compound, symmetry, system, functional, remark, result
In5AgS8, "F-43m, cubic", -, perturbation theory (r2SCAN), -, electronic relative permittivity εel provided to AMSET 7.1
CdBeGe2As4, "I-4, tetragonal", -, Boltzmann equation in r2SCAN+rVV10, -, coherence fraction κC/(κP + κC) at 300 K from r2SCAN BTE calculations 0.32 %; lattice thermal conductivity anisotropy κ_max/κ_min at 300 K (dispersion-corrected r2SCAN) 1.26; lowest directional κL at 300 K (r2SCAN+vdW) 12.14 W/mK; average frequency-normalised phonon broadening at 300 K from r2SCAN including dispersion interactions 0.6 %; direction-averaged lattice contribution to the thermal conductivity at 300 K from Boltzmann transport theory at the r2SCAN level 14.25 W/mK
baddeleyite-type niobium(V) oxynitride, -, temperature: 300, "Boltzmann equation in PET-MAD, on a structure that the potential relaxed and DFT didn't", -, "off-diagonal fraction κOD/κL at 300 K (phonon Boltzmann transport, MLFF) 2.11 %; four-phonon scattering fraction for heat-carrying phonons at 300 K (BTE, MLIP) 2.5 %; Λ at κ_cum/κL = 0.5 (MLP-based phonon BTE, 300 K) 46.3 nm; phonon thermal conductivity along a at 300 K from the BTE with MLIP force constants 17.66 W/mK; b-axis lattice thermal conductivity at 300 K (machine-learned interatomic potential, phonon BTE) 18.72 W/mK; κph ∥ c (300 K, BTE, ML potential) 19.54 W/mK"
HfMgN2, "I4_1/amd, tetragonal", -, r2SCAN+rVV10, -, ρ 8.65 g cm⁻³; decomposition energy ΔEd (compound minus competing phases) -158 meV atom⁻¹; cohesive energy of the solid 6.27 eV/atom
SiS2, P21/c, -, a fit to the RPA's screening (on r2SCAN's bands), -, inverse range of the dielectric screening 1.22 Å⁻¹
Zn4B6O12Se, "I-43m, cubic", -, Boltzmann equation in r2SCAN, -, mean phonon Γ/ω at 300 K (r2SCAN BTE) 0.91 %
CuCsS3, "C2/c, monoclinic", -, r2SCAN+rVV10, -, V/N 24.6 A^3/atom
Sb4AsTe7, "P-3m1, trigonal", -, r2SCAN+rVV10, -, "signed spin polarisation of the current (majority +, minority −) 0.00 %; r.m.s. velocity on the Fermi surface 3.67 10⁵ m/s; ωp,min over all directions 1.45 eV; ρλ figure of merit 44.9 10⁻¹⁶ Ω m²; ρλ along the best axis 37.8 10⁻¹⁶ Ω m²; ρ × λ (worst-case axis) 72.2 10⁻¹⁶ Ω m²"
CuPO3F, P21/c, -, r2SCAN+U, -, formation enthalpy -2.03 eV/atom
B-type dysprosium sesquioxide, -, -, r²SCAN, 4f moments left out, total magnetic moment per atom 0.00 μB/atom
SnCdF6, "R-3, rhombohedral", -, r²SCAN, -, ρ 4.78 g cm⁻³; decomposition energy ΔEd (compound minus competing phases) -72 meV atom⁻¹; cohesive energy of the solid 3.85 eV/atom
Ni3Cu2Se8, "C2/m, monoclinic", -, GGA-PBEsol, -, bulk modulus B 80 GPa
ordoñezite (zinc antimonate), -, -, Boltzmann equation in r2SCAN, -, "coherence fraction κC/(κP + κC) at 300 K from r2SCAN BTE calculations 1.86 %; κL,max/κL,min at 300 K (r2SCAN, BTE) 1.05; lattice thermal conductivity along the least conductive direction at 300 K (BTE, r2SCAN) 19.05 W/mK; mean phonon Γ/ω at 300 K (r2SCAN BTE) 1.05 %; direction-averaged lattice contribution to the thermal conductivity at 300 K from Boltzmann transport theory at the r2SCAN level 19.38 W/mK"
CuAs, P63/mmc, (10-11) surface, r²SCAN, -, surface energy σ 0.57 J m⁻²
Au3Mg2Sc, "P-3m1, trigonal", -, r²SCAN, -, highest Γ-point phonon frequency without LO–TO splitting 252 1/cm; wavenumber of the softest optical phonon 39 1/cm; ν(Sc) for oscillation in unison with its own images 203.9 1/cm
Sr2ZnS3, Pnma, (001) surface, r²SCAN, -, surface energy σ 0.52 J m⁻²
MgTa2O6, Pbcn, -, Boltzmann equation in the hybrid HSE06, -, off-diagonal share of the lattice thermal conductivity at 300 K in an HSE06 BTE calculation 12.57 %; max/min LTC anisotropy at 300 K (DFT-HSE06 + BTE) 1.64; HSE06 lattice thermal conductivity along the least conductive direction at 300 K 3.51 W/mK; mean ratio of phonon linewidth to phonon frequency at 300 K from the Boltzmann equation with HSE06 force constants 2.27 %; average lattice thermal conductivity at 300 K from the Boltzmann transport equation (HSE06) 4.84 W/mK
nickel(II) selenate (NiSeO4), "Cmcm, orthorhombic", -, Boltzmann equation in r2SCAN+U, without scattering by spins, "r2SCAN+U Boltzmann-transport phonon thermal conductivity anisotropy factor (highest/lowest direction) at T = 300 K 1.43; lattice thermal conductivity along the least conductive direction at 300 K (BTE, r2SCAN+U) 9.27 W/mK; κl,avg (300 K, phonon BTE, r2SCAN+U) 10.86 W/mK; average κ_lat (r2SCAN+U, 300 K, grain size 50 nm) 5.9 W/mK"
LuCs3I6, "C2, monoclinic", -, r2SCAN+rVV10, -, formation enthalpy -1.64 eV/atom
In7Ca, "Fm-3m, cubic", -, linear response in r2SCAN, -, EPC constant λ 1.13
MnMgAg2O4, "P2/m, monoclinic", -, Boltzmann equation in r2SCAN, -, coherence fraction κC/(κP + κC) at 300 K from r2SCAN BTE calculations 0.94 %; r2SCAN average phonon linewidth-to-frequency ratio at 300 K 0.8 %
Ga3CoSc, "Pm-3m, cubic", -, r²SCAN, -, ρ 6.91 g cm⁻³; decomposition energy ΔEd (compound minus competing phases) 19 meV atom⁻¹; cohesive energy of the solid 3.93 eV/atom; density of states at the Fermi energy 0.37 per eV per atom
SnMgSr, "Pnma, orthorhombic", -, r²SCAN, -, G 30 GPa; Young's modulus 72 GPa
Mn3Ca8N8, "C2/m, monoclinic", -, r²SCAN, -, visible light transmittance of a film 10 nm thick 63 %; Q_LSP (−ε′/ε″) at 633 nm 0.00; 633 nm reflectivity 24 %; variation of reflectance R with polarisation at 633 nm 6 points; average interband ε2 from 800 to 2500 nm 2.6; mean absorption cross section per unit volume of a small sphere in water at wavelengths from 700 to 1350 nm 3.8 μm² per μm³